First-principles data

compound & case & functional & remark & result \\
\hline
otherwise uncovered (001) face of silicon in its 2×1 reconstruction & band of the Si-Si stretch of SiH2 bonded to two Si (mixed with the motion of the slab's own bonds; the lower in wavenumber of 2 such; one mode per cell) at the reacting site before the step SiH2* → Si* + H2(g) (bridging the two atoms of one dimer (Si and Si)), computational cell 2.4 nm² in area & PBEsol & not checked against measurements; less sure, as it couples to atoms that were held; rough, from few k-points & IR intensity per cell summed over both in-plane directions 3.6 km/mol \\
α-cristobalite SiO2(101) surface with 4.9 single silanol groups per nm² & band of the Si-O stretch of OH bonded to Si (mixed with the motion of the slab's own bonds; bend of OH bonded to Si; 3 modes per cell) at the reacting site after the step Hf-O-H* + HfCl4 → Hf-O-HfCl3* + HCl (earlier: HfCl4 binds at O-H and loses Cl as HCl, then H2O replaces the grafted group's Cl with OH, releasing HCl (three times)), computational cell 1.6 nm² in area & r2SCAN+rVV10 & not checked against measurements; the product may have lower forms & integrated IR absorption intensity per cell, polarised along the surface normal 56 km/mol \\
hydroxylated m-HfO2(-111) with 2.3 terminal and 2.3 bridging OH groups per nm² & band of the O-H stretch of OH bonded to Hf (one mode per cell) at the reacting site after the step (O)2HfCl2* + H2O → (O)2HfCl(OH)* + HCl (earlier: HfCl4 binds at O-H and loses Cl as HCl, then the grafted group loses Cl as HCl to another O-H), computational cell 1.3 nm² in area & PBEsol & not checked against measurements; the product may have lower forms & integrated IR absorption intensity per cell, polarised along the surface normal 10 km/mol \\
adsorbate-free β-Si3N4(0001) surface & band of the umbrella of CH3 bonded to C (mixed with the wag of CH2 bonded to C and N; 6 modes per cell) at the reacting site after the step Hf(NEtMe)4 → Hf(NEtMe)3* + NEtMe*, computational cell 1.5 nm² in area & r2SCAN+rVV10 & not checked against measurements; the product may have lower forms & integrated IR absorption intensity per cell, polarised along the surface normal 27 km/mol \\
bare α-Al2O3(0001) & band of the torsion of CH3 bonded to Si (2 modes per cell) at the reacting site after the step SiMe3(NMe2) → SiMe3* + NMe2*, 1.4 nm² cell & PBEsol & not checked against measurements; the product may have lower forms & integrated IR absorption intensity per cell, polarised along the surface normal 0.3 km/mol \\
Ge(100)-(2×1), with one H on each dimer atom & band of the Ge-H stretch of GeH bonded to three Ge (2 modes per cell) at the reacting site after the step Ge-H* + MoO2Cl2 → Ge-MoO2Cl* + HCl, 1.3 nm² cell & PBEsol & not checked against measurements; the product may have lower forms; rough, from few k-points & IR intensity per cell summed over both in-plane directions 95 km/mol \\